Simulation summary

At the LAK level, Ta2WGeSi5 (C2) shows a density of states within about 0.2 eV of the Fermi level of 0.213 states/eV per atom.

At the DFT (PBEsol) level, tetragonal Fe8Pd (I4/mmm) shows a density of states within about 0.2 eV of the Fermi level of 0.913 states/eV per atom, a spin polarisation near the Fermi level of 1.27 %, a shear modulus (Hill average) of 72.57 GPa, a Young's modulus (Hill average) of 190.3 GPa, an elastic constant C11 of 237.1 GPa and an elastic constant C12 of 134.0 GPa.

At the DFT (PBEsol) level, Fe2Co3Pt (P4mm) (remark: doubtful: it relaxed to a cell whose proportions differ from the given one's by over 8%) shows a density of states within about 0.2 eV of the Fermi level of 0.903 states/eV per atom, a spin polarisation near the Fermi level of -62.17 %, a shear modulus (Hill average) of 91.12 GPa, a Young's modulus (Hill average) of 241.1 GPa, an elastic constant C11 of 336.9 GPa and an elastic constant C12 of 143.7 GPa.

At the hybrid DFT (HSE06) level, tetragonal AgIrCu2 (P4/mmm) shows a density of states within about 0.2 eV of the Fermi level of 0.441 states/eV per atom.

According to LDA (VWN), cubic RhPtFeGe (F-43m) has a density of states within about 0.2 eV of the Fermi level of 1.449 states/eV per atom, a mean Fermi velocity of 2.252 10⁵ m/s, a spin polarisation near the Fermi level of -53.49 % and a largest spin moment on one atom of 2.811 μB.

At the HSE12s level, Zr2VAl3 (R-3m) (+2.4% uniaxial strain along [0001]) shows a density of states within about 0.2 eV of the Fermi level of 0.428 states/eV per atom, a spin polarisation near the Fermi level of 22.85 %, a largest spin moment on one atom of 2.314 μB, an energy relative to the unstrained cell of 6.599 meV/atom and a uniaxial stress, positive in tension of 4.747 GPa.

According to PBEsol+SOC, hexagonal Hf4SeS (P-6m2) has a density of states within about 0.2 eV of the Fermi level of 0.465 states/eV per atom.

According to SCAN+rVV10, tetragonal Y4SiGeS2 (I-4m2) (remark: doubtful: the average over energy may be far from the value at the Fermi level itself, and can even change the other way) has a density of states within about 0.2 eV of the Fermi level of 0.167 states/eV per atom.

According to hybrid DFT (HSE06), tetragonal Ir2LaBaGe2 (P4mm) (remark: doubtful: it relaxed to a cell whose proportions differ from the given one's by over 8%) has a density of states within about 0.2 eV of the Fermi level of 0.459 states/eV per atom, a shear modulus (Hill average) of 29.35 GPa, a Young's modulus (Hill average) of 67.55 GPa, an elastic constant C11 of 141.8 GPa, an elastic constant C12 of 46.69 GPa and an elastic constant C13 of 13.66 GPa.

According to DFT (LDA), orthorhombic AlNiSc2 (Pmm2) has a density of states within about 0.2 eV of the Fermi level of 0.565 states/eV per atom and a mean Fermi velocity of 3.182 10⁵ m/s.

At the vdW-DF3-opt2 level, hexagonal Cu3W (P63/mmc) (at the lattice parameters of WIr3) shows a density of states within about 0.2 eV of the Fermi level of 0.832 states/eV per atom.

According to DFT (PBEsol), hexagonal Ti5Sc (P-62m) has a density of states within about 0.2 eV of the Fermi level of 1.001 states/eV per atom, a shear modulus (Hill average) of 48.81 GPa, a Young's modulus (Hill average) of 126.6 GPa, an elastic constant C11 of 169.3 GPa, an elastic constant C12 of 70.31 GPa and an elastic constant C13 of 69.04 GPa.

At the DFT (PBEsol) level, trigonal niobium hemicarbide (P-3m1) (-3.6% [0001] uniaxial strain, lateral dimensions fixed) shows a density of states within about 0.2 eV of the Fermi level of 0.560 states/eV per atom, a mean Fermi velocity of 3.306 10⁵ m/s, an energy relative to the unstrained cell of 26.25 meV/atom and a uniaxial stress, positive in tension of -16.63 GPa.

According to hybrid DFT (HSE06), tetragonal GaNi2Ti (P4/mmm) has a density of states within about 0.2 eV of the Fermi level of 0.498 states/eV per atom and a mean Fermi velocity of 3.889 10⁵ m/s.

According to r2SCAN+SOC, Nb3N (R-3c) has a density of states within about 0.2 eV of the Fermi level of 0.679 states/eV per atom.

According to optB88-vdW, orthorhombic cobalt monosilicide (Pnma) (+2.4% (001) biaxial strain, out-of-plane dimension fixed) has a density of states within about 0.2 eV of the Fermi level of 0.738 states/eV per atom, an energy relative to the unstrained cell of 17.46 meV/atom and a mean in-plane stress, positive in tension of 9.132 GPa.